[r²SCAN] TiCuAl in P6̄m2: DOS near EF (about ±0.4 eV) = 0.711 states/eV per atom
[PBEsol] Sc2ZrCoCu2Al3 in Amm2: DOS near EF (about ±0.4 eV) = 0.871 states/eV per atom
[r²SCAN] G-phase MnAl₁₂: DOS near EF (about ±0.4 eV) = 0.266 states/eV per atom
[HISS] Ni6SnSe2 in Cm, Bi substituting for Sn, 1 in 4: DOS near EF (about ±0.4 eV) = 0.379 states/eV per atom